Within GGA-PBEsol, ScBN2 (space group P3m1) (on the lattice of InBN2) is found to have an average distance from each atom to its closest neighbor of 1.711 Å and an avg. NN distance at the Sc site (4 neighbors) of 2.042 Å.
Within GGA-PBE, Sn3Ge7 (space group R3m, No. 160) is found to have a density of states within about 0.2 eV of the Fermi energy of 0.117 states/eV per atom.